Calculated properties

Crystal  Symmetry  System  Method  Remark  Result
Mo((CH3)3CN)2Cl adsorbed on Mo(110)  -  -  r²SCAN+rVV10//rev-vdW-DF2  the same calculation in rev-vdW-DF2 missed its lab check; some starts fell apart, so it may be short-lived  formation energy (against Mo(s), CH4(g), NH3(g), HCl(g) and H2(g)) 2.22 eV
Bi$_{2}$Nb$_{3}$S$_{6}$  P6$_{3}$/mcm, #193  r²SCAN geometry  PBEsol + Boltzmann transport with a constant mean free path  the same calculation in r2SCAN missed its lab check  apparent carrier density from the size of the mean Hall coefficient at 295 K 0.430 ×10²² cm⁻³; Hall mobility at 295 K per nm of mean free path 4.19 cm²/(V s)
tetragonal P4mm BaTiO$_{3}$(001) slab between two Ir-terminated IrAl(001) contacts held at the same potential  -  16 cation planes thick, ending in TiO2 below and BaO above, CsCl-type IrAl strained to fit the film, abrupt single-domain model, at the top electrode  LDA on r²SCAN+rVV10 geometries  the same calculation in r2SCAN+rVV10 missed its lab check; the electrode is strained by up to 6.2%; a band edge may be pinned at the Fermi level; carriers spilled into the film in r2SCAN+rVV10, so barriers and fields reflect a pinned band edge, not the interface; includes any change in the interface's bonding  change in the electron barrier on polarization switching (pointing away from the electrode minus toward it) -0.77 eV
hafnium silicate (HfSiO$_{4}$)  I4$_{1}$/amd, #141  N at the O position ($\mathrm{N_{O}}$), charge +2, spin 1/2, about C1 symmetry, nucleus: O with 1 Si at 1.60 Å and 2 Hf at 2.14 to 2.33 Å, 2.48 Å from the atom with the most spin  r²SCAN on HSE06 geometries  a lower, rearranged state exists; in a test radical the isotropic part was over 25% off the all-electron value  isotropic ¹⁷O hyperfine coupling a -10.6 MHz; axial ¹⁷O hyperfine coupling b (A∥ = a + 2b) -10.4 MHz